Gd-substituted polar orthorhombic HfO2 with Gd on 6.25% of cation sites and 1.56% of the O sites vacant to compensate it, Hf30Gd2O63 SQS (one configuration), (111) film strained biaxially by +2%, collective polarization reversal with role reversal of polar and spacer layers / r2SCAN+rVV10 / mean travel of the anions relative to the cations 0.477 Å / effective charge of an anion over its travel -1.93 e
Sr-substituted polar orthorhombic ZrO2 with Sr on 6.25% of cation sites and 3.12% of the O sites vacant to compensate it, (111) epitaxial film, biaxial strain of -2%, alloy modelled by one Zr30Sr2O62 SQS, spatially uniform switching by oxygen transit through the metal planes, via Pbcm / r2SCAN+rVV10 / mean travel of the anions relative to the cations 0.680 Å / effective charge of an anion over its travel -2.00 e
polar orthorhombic (Pca21) HfO2 with La on 12.5% of the cation sites and compensating vacancies on 3.12% of the O sites, with the dopants filling adjacent cation planes in turn, normal to the polar phase's a axis, stress-free, Hf28La4O62 cell, uniform polarization reversal with oxygen crossing the cation planes, through Pbcm / r2SCAN+rVV10 (remark: includes an atom's hop to another site) / mean travel of the anions relative to the cations 0.683 Å / effective charge of an anion over its travel -2.02 e
w-ZnS:Cd with Cd at 16.7% of cation sites, fully relaxed, one Zn40Cd8S48 SQS, uniform switching through the layered hexagonal (P6_3/mmc) structure / r2SCAN+rVV10 / mean travel of the anions relative to the cations 1.583 Å / effective charge of an anion over its travel -1.98 e
polar orthorhombic (Pca21) HfO2 with Ca on 6.25% of the cation sites and compensating vacancies on 3.12% of the O sites, (111) film at -2% biaxial strain, one quasi-random Hf30Ca2O62 cell, uniform polarization reversal with oxygen crossing the cation planes, through Pbcm / r2SCAN+rVV10 / mean travel of the anions relative to the cations 0.670 Å / effective charge of an anion over its travel -2.00 e
polar Pca2₁ phase of ZrO2 with 12.5 cat.% Ce, biaxially strained (-2%) (001) film, single Zr28Ce4O64 SQS, coherent polarization reversal through the tetragonal structure / r2SCAN+rVV10 / mean travel of the anions relative to the cations 0.555 Å / effective charge of an anion over its travel -2.03 e
AlN in the wurtzite structure with 25% Mg and 25% Zr cation substitution and with doped and dopant-free cation planes alternating along c, mechanically free, Al24Mg12Zr12N48 cell, homogeneous polarity inversion along the layered hexagonal pathway / r2SCAN+rVV10 / mean travel of the anions relative to the cations 1.152 Å / effective charge of an anion over its travel -2.94 e
HfO2 (polar orthorhombic, No. 29) doped with Sc and V on 3.12% and 3.12% of the cation sites respectively, stress-free, one Hf30ScVO64 SQS, homogeneous ferroelectric reversal, oxygen shifting across the cation planes via the Pbcm phase / r2SCAN+rVV10 / mean travel of the anions relative to the cations 0.722 Å / effective charge of an anion over its travel -2.05 e